At the band alignment in G0W0 (on r2SCAN's bands) level, the BaGeSi3O9 (11-20) surface [#188] (against: GaN) shows a G0W0 conduction band offset relative to GaN of 0.52 eV, an E_v(GaN) − E_v at the G0W0 level of 3.35 eV and a G0W0 barrier min(Φ_e, Φ_h) for injection from GaN of 0.52 eV.

According to band alignment in G0W0 (on r2SCAN's bands), the (010) surface of orthorhombic ZnGeN2 [Pna21] (against: GaN) has a G0W0 conduction band offset relative to GaN of -0.42 eV, an E_v(GaN) − E_v at the G0W0 level of 0.37 eV and a G0W0 barrier min(Φ_e, Φ_h) for injection from GaN of -0.42 eV.